Computed values

Formula	Symmetry	System	Theory	Result
Ga3P3Te4Se2	P-1	-	PET-OMAD-S (machine-learned potential)	bulk modulus 56 GPa
CdCuGe₂P₄	No. 82	-	GGA-PBEsol	energy of formation -0.1 eV/atom
Sr₂CaSbBrCl₂	No. 123	-	PET-OMAD-S (machine-learned potential)	elastic constant C44 12.02 GPa; highest zone-centre vibration of the computed cell 242.7 cm⁻¹; Poisson's ratio (Hill average) 0.255; longitudinal speed of sound in a polycrystal 4.002 km/s; transverse speed of sound in a polycrystal 2.294 km/s; elastic Debye temperature 235.4 K
Ca₄MgTe₅	No. 71	under biaxial strain of -1% in the (001) plane	HLE17	computed band gap 2.2 eV